Q: What does r2SCAN give for triclinic ordered Hf0.75Zr0.25O2 in P1?
A: The rms displacement along one axis (O, 0 K) is 5.2 pm, the rms displacement along one axis (O, 300 K) is 6.9 pm, the rms displacement along one axis (Zr, 0 K) is 3.1 pm, the rms displacement along one axis (Zr, 300 K) is 5.6 pm, the rms displacement along one axis (Hf, 0 K) is 2.7 pm and the rms displacement along one axis (Hf, 300 K) is 5.4 pm.

Task: estimate the r2SCAN + SOC result for hole carriers in orthorhombic RbPO2F2 in Pnma (remark: The holes are so heavy that they may hop rather than move in bands, which the calculation assumes).
Answer: highest power factor over relaxation time (300 K) 5.5 ×10¹⁰ W/(m K² s), highest power factor over relaxation time (600 K) 4.1 ×10¹⁰ W/(m K² s) and highest power factor over relaxation time (900 K) 3.2 ×10¹⁰ W/(m K² s)

Q: What does HSE06 + SOC give for hole carriers in rhombohedral AlAgS2 in R-3m?
A: The Seebeck coefficient at 900 K (doping 1e+18 per cm³) is 758 μV/K, the Seebeck coefficient at 900 K (doping 1e+19 per cm³) is 560 μV/K, the Seebeck coefficient at 900 K (doping 1e+20 per cm³) is 362 μV/K and the Seebeck coefficient at 900 K (doping 1e+21 per cm³) is 175 μV/K.

Q: What does r2SCAN give for hexagonal BeLa3SbS7 in P63?
A: The rms displacement at 298 K (S, c) is 0.110 Å and the rms displacement at 298 K (S, perpendicular to c) is 0.105 Å.

Task: estimate the r2SCAN result for monoclinic ordered Ge0.4375Si0.5625 in Pm (600 K).
Answer: lattice thermal conductivity (a) 13 W/(m K), lattice thermal conductivity (b) 22 W/(m K) and lattice thermal conductivity (c) 15 W/(m K)

Task: estimate the HSE06 result for La4N2Te3 in Pnma.
Answer: electronic permittivity 7.54, refractive index 2.75, birefringence 0.114, reflectance below the gap 0.217 and electronic polarisability 42.1 Å³ per formula unit

Q: What does r2SCAN give for ZnGaAlSe4 in I-4 (at 600 K)?
A: The lattice thermal conductivity within one 100 nm grain (a) is 2.2 W/(m K), the lattice thermal conductivity within one 100 nm grain (b) is 2.2 W/(m K) and the lattice thermal conductivity within one 100 nm grain (c) is 3.0 W/(m K).

Task: estimate the r2SCAN and r2SCAN+rVV10 result for Sr5SnSe6 in C2/m.
Answer: static dielectric constant 19.3